Calculated properties

* amorphous InGaZnO₄ with a low mass density of 4.75 g cm⁻³, Ga atom (bonded to 4 O at 1.81 to 1.86 Å), undefected host, quenched structure no. 4: r2SCAN with semicore states (remark: such values missed their lab check; a learned potential made the glass) ⁷¹Ga QCC (C_Q) 19.1 MHz